{"formula": "SnIBr2", "sg": "C2/m", "case": "-3% biaxial strain in the (001) plane", "xc": "rev-vdW-DF2", "strain energy per atom [meV/atom]": 5.924, "average in-plane stress (tensile positive) [GPa]": -0.782}
{"formula": "orthorhombic KCNS", "case": "+1% uniaxial strain along [100]", "xc": "DFT (PBEsol)", "strain energy per atom [meV/atom]": 0.091, "σ_uniaxial (tensile > 0) [GPa]": 0.210}
{"formula": "Fe6GaTl", "sg": "P4/mmm", "case": "-0.75% biaxial strain in the (001) plane", "xc": "CHGNet 0.3.0 (machine-learned potential)", "remark": "doubtful: it relaxed to a cell whose proportions differ from the given one's by over 8%", "strain energy per atom [meV/atom]": 0.225, "average in-plane stress (tensile positive) [GPa]": -0.361}
{"formula": "SrCd2As2", "sg": "P-3m1, No. 164", "case": "+0.8% uniaxial strain along [0001]", "xc": "DFT (PBEsol)", "strain energy per atom [meV/atom]": 0.257, "σ_uniaxial (tensile > 0) [GPa]": 0.576}